Simulation summary

According to DFT-r2SCAN, tetragonal Sc3ZnAl2 [P4/mmm, #123] has a reflectance (450 nm) of 53 %, a reflectance (550 nm) of 58 %, a reflectance (633 nm) of 58 % and a reflectance (650 nm) of 58 %.
According to DFT-r2SCAN, YAuSi [P63/mmc] has a reflectance (450 nm) of 33 %, a reflectance (550 nm) of 46 %, a reflectance (633 nm) of 57 % and a reflectance (650 nm) of 58 %.
According to DFT-r2SCAN, tetragonal LaRu2Ge2B [P4/mmm, #123] has a reflectance (450 nm) of 42 %, a reflectance (550 nm) of 40 %, a reflectance (633 nm) of 40 % and a reflectance (650 nm) of 40 %.
At the DFT-r2SCAN level, cubic ZrMnRuRh [F-43m, #216] shows a reflectance (450 nm) of 55 %, a reflectance (550 nm) of 52 %, a reflectance (633 nm) of 57 % and a reflectance (650 nm) of 57 %.
According to DFT-r2SCAN, Y5RuZn4 [P4/mmm] has a reflectance (450 nm) of 46 %, a reflectance (550 nm) of 48 %, a reflectance (633 nm) of 51 % and a reflectance (650 nm) of 51 %.
According to DFT-r2SCAN, tetragonal Sc2Mg2Ag2CdTl [P-4m2, #115] has a reflectance (450 nm) of 46 %, a reflectance (550 nm) of 37 %, a reflectance (633 nm) of 48 % and a reflectance (650 nm) of 50 %.
At the DFT-r2SCAN level, hexagonal BaYPd8B2 [P6/mmm, #191] shows a reflectance (450 nm) of 49 %, a reflectance (550 nm) of 58 %, a reflectance (633 nm) of 57 % and a reflectance (650 nm) of 56 %.
According to DFT-r2SCAN, tetragonal La2Cu3GaSn4 [P-4m2, #115] has a reflectance (450 nm) of 57 %, a reflectance (550 nm) of 57 %, a reflectance (633 nm) of 58 % and a reflectance (650 nm) of 58 %.
At the DFT-r2SCAN level, tetragonal ordered W5Ge0.5Si2.5 [I422, #97] shows a reflectance (450 nm) of 51 %, a reflectance (550 nm) of 51 %, a reflectance (633 nm) of 57 % and a reflectance (650 nm) of 57 %.
According to DFT-r2SCAN, tetragonal YMg2Zn2 [I4/mmm, #139] has a reflectance (450 nm) of 51 %, a reflectance (550 nm) of 64 %, a reflectance (633 nm) of 69 % and a reflectance (650 nm) of 69 %.
According to DFT-r2SCAN, Y3Ru3Ga8 [Immm] has a reflectance (450 nm) of 47 %, a reflectance (550 nm) of 48 %, a reflectance (633 nm) of 52 % and a reflectance (650 nm) of 53 %.
According to DFT-r2SCAN, monoclinic ordered Y2PSe0.5S0.5 [P2/m, #10] has a reflectance (450 nm) of 23 %, a reflectance (550 nm) of 14 %, a reflectance (633 nm) of 5 % and a reflectance (650 nm) of 6 %.
At the DFT-r2SCAN level, Li4Au2CdAl [P-4m2] shows a reflectance (450 nm) of 72 %, a reflectance (550 nm) of 85 %, a reflectance (633 nm) of 88 % and a reflectance (650 nm) of 88 %.
At the DFT-r2SCAN level, Au2Zn [P63/mmc] shows a reflectance (450 nm) of 55 %, a reflectance (550 nm) of 74 %, a reflectance (633 nm) of 82 % and a reflectance (650 nm) of 81 %.
At the DFT-r2SCAN level, Mg6Pd2Bi [Immm] shows a reflectance (450 nm) of 63 %, a reflectance (550 nm) of 70 %, a reflectance (633 nm) of 70 % and a reflectance (650 nm) of 71 %.
According to DFT-r2SCAN, orthorhombic Ti3Ni3Pt2 [Pmmm, #47] has a reflectance (450 nm) of 59 %, a reflectance (550 nm) of 58 %, a reflectance (633 nm) of 60 % and a reflectance (650 nm) of 60 %.
At the DFT-r2SCAN level, tetragonal RhPt [P4/mmm, #123] shows a reflectance (450 nm) of 76 %, a reflectance (550 nm) of 79 %, a reflectance (633 nm) of 80 % and a reflectance (650 nm) of 81 %.
According to DFT-r2SCAN, hexagonal CaIr3Sn2 [P6/mmm, #191] has a reflectance (450 nm) of 44 %, a reflectance (550 nm) of 60 %, a reflectance (633 nm) of 62 % and a reflectance (650 nm) of 61 %.
At the DFT-r2SCAN level, tetragonal LaAg2Ga2 [P4/nmm, #129] shows a reflectance (450 nm) of 47 %, a reflectance (550 nm) of 56 %, a reflectance (633 nm) of 62 % and a reflectance (650 nm) of 63 %.
At the DFT-r2SCAN level, tetragonal Zr4PdZn [P4/mmm, #123] shows a reflectance (450 nm) of 62 %, a reflectance (550 nm) of 60 %, a reflectance (633 nm) of 59 % and a reflectance (650 nm) of 60 %.
According to DFT-r2SCAN, tetragonal MnNiRh2 [P4/mmm, #123] has a reflectance (450 nm) of 66 %, a reflectance (550 nm) of 65 %, a reflectance (633 nm) of 69 % and a reflectance (650 nm) of 70 %.
According to DFT-r2SCAN, orthorhombic Mg3Ni4P4 [Immm, #71] has a reflectance (450 nm) of 37 %, a reflectance (550 nm) of 41 %, a reflectance (633 nm) of 43 % and a reflectance (650 nm) of 43 %.
At the DFT-r2SCAN level, tetragonal Ta2NiB2 [P4/mbm, #127] shows a reflectance (450 nm) of 47 %, a reflectance (550 nm) of 47 %, a reflectance (633 nm) of 48 % and a reflectance (650 nm) of 48 %.
At the DFT-r2SCAN level, monoclinic MoPt4Cu [C2/m, #12] shows a reflectance (450 nm) of 68 %, a reflectance (550 nm) of 69 %, a reflectance (633 nm) of 69 % and a reflectance (650 nm) of 69 %.